Task: estimate the HSE06 hybrid DFT result for Hf3TiIr4 [Imm2] (-1.5% biaxial strain in the (100) plane).
Answer: calculated E_gap 0.00 eV

Q: What does HSE06 hybrid DFT give for Ba2AgAs [R-3m, rhombohedral]?
A: The calculated E_gap is 1.14 eV.